1. (1 1 0) tetragonal Ag2AsCuS4 surface [I-4, no. 82], S-terminated, with AgAs beneath, from the bulk band edges: HSE06 E_vac − E_CBM 5.14 eV
2. BaLa2CoS5 [I4/mcm], (101) surface, ending in half a plane of S over La, from the bulk band edges: r2SCAN ionization potential (IP) 5.53 eV
3. (0 0 1) triclinic Ge4SSe3 surface [P-1, no. 2], terminated by 2 Ge, with SeS beneath: r²SCAN+rVV10 cleavage energy Ecl 32.3 meV Å⁻², half the trace of the surface stress tensor (tensile positive) 0.0 N/m
4. Lu2Si2O7 [C2/m], neutral Si vacancy, Si-rich: r2SCAN unrelaxed formation energy E_f 16.95 eV
5. cadmium silicon phosphide chalcopyrite, cadmium-on-phosphorus antisite defect (Cd_P): DD-RSH-CAM (remark: further charges may be stable) spectral width of the emission at T = 300 K (h⁺ capture, initial q = 0) 0.27 eV
6. Cd2TeSe [P-4m2], Te vacancy, in the growth that favours it most: r²SCAN+rVV10 with HSE06 band edges (remark: further charges may be stable) defect formation energy with EF halfway between the VBM and CBM 1.41 eV
7. Bi1.8As0.2Te3 [R-3m], random alloy: r²SCAN+rVV10 mixing energy 5.9 meV/atom, enthalpic interaction parameter 0.165 eV per shared site, ρ_calc 7.46 g/cm3, departure of the cell volume from Vegard's law (positive if larger) 0.4 %
8. Rh0.5Ni0.5Al [Pm-3m, no. 221], random substitutional alloy: r2SCAN mean first-shell distance R for Ni–Al pairs 2.52 Å, mean first-shell distance R for Rh–Al pairs 2.56 Å